BiY3O4Se2 [Amm2], +1% (010) biaxial strain, out-of-plane dimension fixed
functional: GGA-PBEsol
elastic strain energy: 1.929 meV/atom
⟨σ∥⟩ (tension positive): 1.951 GPa

vacancy-ordered double perovskite K2TiCl6 [Fm-3m], +1.6% uniaxial strain along [110]
functional: GGA-PBEsol
elastic strain energy: 0.256 meV/atom
axial stress under uniaxial loading (tensile positive): 0.296 GPa

molybdenum sulfide (MoS2), 2D sheet, biaxially strained in plane by +1.2%
functional: PET-MAD-S 1.6 (machine-learned potential)
elastic strain energy: 4.498 meV/atom
mean in-plane 2D stress (positive = tensile): 1.969 N/m

W4S5Te3 [P3m1], -1% uniaxial strain along [1-100]
functional: vdW-DF-cx
elastic strain energy: 1.016 meV/atom
axial stress under uniaxial loading (tensile positive): -1.852 GPa

VWSi4 [C2/m], +3% biaxial strain in the (001) plane
functional: MACE-MPA-0 (machine-learned potential)
elastic strain energy: 34.35 meV/atom
⟨σ∥⟩ (tension positive): 13.35 GPa

magnesium zinc oxide (MgZnO2) [R-3m], -2% axial strain in the [0001] direction
functional: PET-OMAD-S (machine-learned potential)
elastic strain energy: 3.340 meV/atom
axial stress under uniaxial loading (tensile positive): -5.517 GPa

lithium nickel aluminum oxide (Li2NiAlO4) [C2/m], +0.75% isotropic strain within the (001) plane
functional: SevenNet-l3i5 (machine-learned potential)
elastic strain energy: 0.657 meV/atom
⟨σ∥⟩ (tension positive): 1.644 GPa

alpha-SnCsI3, +1% axial strain in the [001] direction
functional: SevenNet-l3i5 (machine-learned potential)
elastic strain energy: 0.477 meV/atom
axial stress under uniaxial loading (tensile positive): 0.306 GPa

hafnium zirconium oxide (HfZr3O8) [Pmm2], uniaxial strain ∥ [010]: +2%, transverse dimensions constant
functional: PET-MAD-S 1.6 (machine-learned potential)
elastic strain energy: 5.079 meV/atom
axial stress under uniaxial loading (tensile positive): 7.141 GPa

β-Mg2P2O7 [C2/m], -0.8% biaxial strain in the (001) plane
functional: GGA-PBEsol
elastic strain energy: 0.965 meV/atom
⟨σ∥⟩ (tension positive): -1.520 GPa

GeSn5N8 [F-43m], +3% uniaxial strain along [001], other dimensions held
functional: PET-OMat-S (machine-learned potential)
elastic strain energy: 8.634 meV/atom
axial stress under uniaxial loading (tensile positive): 6.929 GPa

γ-P3N5, uniaxial strain ∥ [001]: -3.6%, transverse dimensions constant
functional: optB88-vdW
elastic strain energy: 7.991 meV/atom
axial stress under uniaxial loading (tensile positive): -7.952 GPa

gallium aluminum oxide (GaAlO3) [R32], +1% isotropic strain within the (0001) plane
functional: GGA-PBEsol
elastic strain energy: 2.667 meV/atom
⟨σ∥⟩ (tension positive): 4.954 GPa

Hg4Se3S [P-43m], -2.4% biaxial strain in the (001) plane
functional: PET-MAD-S 1.6+D3(BJ) (machine-learned potential)
elastic strain energy: 3.143 meV/atom
⟨σ∥⟩ (tension positive): -0.726 GPa

Fe5Co2MnNi2 intermetallic [P4/mmm], -1% axial strain in the [100] direction
functional: MEAM (force field)
elastic strain energy: 0.196 meV/atom
axial stress under uniaxial loading (tensile positive): -0.542 GPa

manganese cobalt fluoride (MnCoF4) [Cmmm], -0.8% axial strain in the [100] direction
functional: LDA+U
remark: doubtful: it includes the strain energy of another functional's geometry
elastic strain energy: 0.049 meV/atom